Calculated properties

hexagonal wurtzite Al0.67Sc0.33N(0001) slab between the Ti-terminated (111) surfaces of two TiN electrodes shorted together, 8 cation planes thick, ordered alloy with zigzag chains of the rarer cation, rock-salt TiN strained to fit the film, single domain, with Y in place of all the outermost cations at its top interface / r²SCAN+rVV10 (remark: not checked against measurements; the electrode is strained by up to 5.6%; an interface reacted) / energy difference between polarization states (up minus down) 0.44 J/m2
V_O with added S near the a-La2O3/a-SiO2 interface, a-La2O3 side of interface 1, d = 1.8 Å / TASK (remark: one site in one model; a metastable level in HSE06; the glass itself may hold the carrier; includes a wider rearrangement of the stack; its depth differs with its charge; a broken-symmetry spin state; the same calculation in HSE06 missed its lab check) / (-1/-2) charge transition level above the a-La2O3 VBM 4.42 eV
4H-SiC (P63mc), Sc on Si's site next to interstitial C, in its lowest form at each charge / r2SCAN meta-GGA (remark: not checked against measurements) / (+1/0) defect level above the top of the valence band 1.22 eV / pressure coefficient of the (+1/0) charge transition level with respect to the valence band edge 1 meV/GPa / pressure coefficient of the energy separation from the (+1/0) level up to the CBM 1 meV/GPa
amorphous Ga-Zn oxide (Ga:Zn = 1:2), 17 non-hydroxyl O atoms (those within 4 Å of the defect) at an O vacancy holding two H (charge +2; as one H on metal and a hydroxyl; the missing O was bonded to 1 Ga and 3 Zn; nearest metals Ga at 1.7 Å, Zn at 2.1 Å, Zn at 2.3 Å, Zn at 2.9 Å and Ga at 3.4 Å) / r2SCAN meta-GGA (remark: not checked against measurements; a learned potential made the glass; without the cell's charged background, about 0.2 eV higher per unit of positive charge) / mean initial-state ΔE_B(O 1s) relative to the same atoms with no defect 0.28 eV
a-HfO2 functionalized with OH at 6.7 groups/nm², F atom (bonded to C, and to Hf of the surface) of intact adsorbed CH3F, coverage 0.84 × 10¹⁴ cm⁻² / HSE06 ΔSCF on r²SCAN+rVV10 geometries (remark: its lab check passed, but had no case like this; one small patch, and a learned potential made the glass) / F 1s BE (vs. E_vac of the adsorbate-free surface, one-point calibration to experiment) 692.25 eV
diffusion of the pair of substitutional Cl and a vacancy on Ni sites along the (110) twin boundary in MnP-type NiSi / DFT (PBEsol) (remark: not checked against measurements; may depend on the cell's width; the defect's lowest form includes an antisite, and might come apart) / energy of the defect at the boundary minus that of the same defect in bulk NiSi -0.87 eV
WO2(C2H5)Cl(ads) → WO2Cl(ads) + C2H5(ads) on W(110) / harmonic transition-state theory on RPBE//rev-vdW-DF2 / log10 of the forward rate constant in s⁻¹ at 200 °C 4.2 / log10 of the forward rate constant in s⁻¹ at 300 °C 5.7 / log10 of the forward rate constant in s⁻¹ at 400 °C 6.7 / log10 of the backward rate constant in site⁻¹ s⁻¹ at 300 °C and unit coverages 4.2
OH⁻-induced splitting of In(OH)2(H2O)-NHIn(OH)2(H2O) (InN model cluster) at its In–N bond under aqueous conditions, 3 more waters included explicitly, 1 mol dm⁻³ etchant, proceeds by hydrolysis / LC-ωPBE-D3(BJ)/SMD//B3LYP-D4 (remark: this method missed its lab check; includes the metal's uptake of water; the metal may hold too few waters; forms with a further bridge, which can be much lower, were left out) / free energy of the pre-reaction complex with respect to the isolated reactants at 25 °C -45.7 kJ mol⁻¹ / G_rel(TS) referenced to separated reactants, In-N bond cleavage plus H transfer, 25 °C 19.5 kJ mol⁻¹ / free energy of the product complex with respect to the isolated reactants at 25 °C -54.3 kJ mol⁻¹
In-Ga-Zn oxide (amorphous, 5:1:6 metal atomic ratio), O atom (bonded to 2 In and 1 Ga; 3.87 Å from the defect) at interstitial H (charge -1; as H on metal; nearest metals Zn at 1.6 Å, In at 2.0 Å, Zn at 2.4 Å, Zn at 2.6 Å and Zn at 3.2 Å) / LAK on r²SCAN geometries (remark: such values missed their lab check; a learned potential made the glass; usually not the lowest form at this charge; includes a lasting rearrangement of the glass) / oxygen-17 quadrupolar coupling C_Q -4.74 MHz
hydrogen-terminated silicon (100)-(2×1) with one hydrogen atom at each end of every dimer, band of the bend of SiH bonded to three Si (2 modes per cell) at the reacting site before the step Si-H* + B2H6 → Si-B2H5* + H2, 1.2 nm² surface cell / DFT (PBEsol) (remark: not checked against measurements; rough, from few k-points) / per-cell infrared absorption intensity summed over x and y in the surface plane 580 km/mol
gaseous GeH2(PH3), name: dihydrido(phosphine)germanium / binary-encounter-Bethe (BEB) theory on G0W0 levels//ωB97X-D3(BJ) (remark: not checked against measurements) / electron collisional ionisation rate coefficient in a Maxwellian plasma with kT_e = 2 eV 7.8e-16 m³/s / electron collisional ionisation rate coefficient in a Maxwellian plasma with kT_e = 3 eV 4.7e-15 m³/s / electron collisional ionisation rate coefficient in a Maxwellian plasma with kT_e = 5 eV 2.3e-14 m³/s / electron collisional ionisation rate coefficient in a Maxwellian plasma with kT_e = 10 eV 9.6e-14 m³/s
(10-14)-oriented NiCl2 surface, reaction Ni(acnac)* + Cl* + Hacnac(g) → Ni(acnac)2* + HCl(g) (acnac = 4-iminopent-2-en-2-olate) at a top Ni atom (originally bonded to 5 Cl), 1.44 nm² supercell / RPBE//r²SCAN+rVV10 (remark: not checked against measurements) / energy of reaction for ligand uptake 0.97 eV